{"compound": "AuPd2Mg3YGd2", "space_group": "Amm2, #38", "method": "DFT (r2SCAN)", "mean Bader charge (Gd) [e]": 1.38, "mean Bader charge (Y) [e]": 1.59, "mean Bader charge (Mg) [e]": 1.35, "mean Bader charge (Pd) [e]": -2.59, "mean Bader charge (Au) [e]": -3.22}
{"compound": "CuPt2W", "space_group": "P4/mmm, #123", "method": "DFT (r2SCAN)", "nearest neighbours (Pt–Cu) [Å]": 2.67, "nearest neighbours (W–Pt) [Å]": 2.74}